formula  method  result  measured
gamma-WO3  r²SCAN, of the electrons alone, at long wavelengths  refractive index 2.308; birefringence 0.318  refractive index = 2.5 (single crystal, 298 K, mean of principal indices, modified Chaulnes method), size of the birefringence = 0.42 (single crystal, 298 K, maximum birefringence, modified Chaulnes method)
β-NbH  r2SCAN meta-GGA  formation energy -0.28 eV/atom  -